- BaIn2 [P4/nmm]: PBE+D3 (remark: doubtful) second-order elastic constant C44 10.81 GPa, Poisson's ratio (Hill) 0.263, isotropic aggregate V_P 2.909 km/s, v_t (polycrystal) 1.649 km/s, Debye temperature from elastic wave velocities 168.3 K